Calculated properties

crystal  space group  case  functional  remark  result
ZrCu<sub>3</sub>S<sub>4</sub>  P-43m  -  DFT-r2SCAN  -  lattice constant a 5.546 Å; density 3.991 g/cm³; mean distance to the nearest neighbour 2.397 Å; shortest distance from Cu to its first shell of neighbours 2.400 Å; longest distance from Cu to its first shell of neighbours 2.400 Å
Ba<sub>2</sub>Au<sub>2</sub>HfS<sub>5</sub>  C2/m  -  DFT-PBEsol  -  density of states within about 0.2 eV of the Fermi level 0.075 states/eV per atom
BaSrP₂O₆  Cm, monoclinic  -  DFT-PBEsol  -  formation energy -2.40 eV/atom
TlAgMnSnCl6  R3  on the lattice of TlAgMnSnBr6  DFT-PBEsol  -  magnetic moment 0.50 μB/atom
Sn4Se3Te  -  sheet, +2.25% biaxial strain in its plane  DFT-HSE06  -  computed smallest direct gap 1.640 eV; hole mass (harmonic mean over directions) 0.267 m_e
SnMoS<sub>2</sub>Se<sub>2</sub>  Pm  P = 8 GPa  BEEF-vdW  -  volume 20.2 Å³/atom
MnPt6In  P4/mmm  -  MS2  -  density of states within about 0.2 eV of the Fermi level 0.764 states/eV per atom; spin polarisation near the Fermi level 16.01 %; largest spin moment on one atom 3.892 μB
Mn4Pt2CuAg  C222  -  DFT-HSE06  -  formation energy -0.46 eV/atom
CsMg3ZnPAs2  Pmm2  -1% biaxial strain in the (010) plane  DFT (LDA)  -  electron effective mass 0.23 m_e
wolframite-type ScTaO<sub>4</sub>  P2/c  [010] axis strained uniaxially by -1.2%  evGW0@r²SCAN  -  computed band gap 6.42 eV
C<sub>8</sub>H<sub>6</sub>Se<sub>2</sub>  P2<sub>1</sub>/c  lattice fixed to that of C<sub>8</sub>H<sub>6</sub>S<sub>2</sub>  HSE06+D3(BJ)  -  computed band gap 3.09 eV
Cr<sub>7</sub>Te<sub>8</sub>  C2/m  -  DFT-HSE06  -  computed band gap 0.00 eV
Pb<sub>2</sub>SnS<sub>2</sub>Te  P3m1  -  DFT-r2SCAN  -  volume 28.4 Å³/atom
Y<sub>4</sub>Pt<sub>4</sub>Ga  C2/m  -  DFT-HSE06  -  formation energy -1.29 eV/atom
Fe2Ir4GaAl  P4/mmm  -  DFT (LDA)  doubtful  magnetocrystalline anisotropy (positive for an easy axis) -0.020 meV/atom; magnetocrystalline anisotropy per volume (positive for an easy axis) -0.251 MJ/m³
Zn4SSe2Te  Pmm2  -  DFT-PBEsol  -  computed band gap 0.91 eV